Crystal & Symmetry & Method & Remark & Mixing energy relative to BaCuO2 and BaCuS2 in the P4/mmm structure [meV/atom] \\
\hline
Cu2Ba2SO3 & Fmmm, No. 69 & DFT (PBEsol) & doubtful: the cell and its end members may not have kept one structure & 139.3 \\
Cu2Ba2S3O & Fmmm, No. 69 & SevenNet-0 (machine-learned potential) & doubtful: the cell and its end members may not have kept one structure & 68.55 \\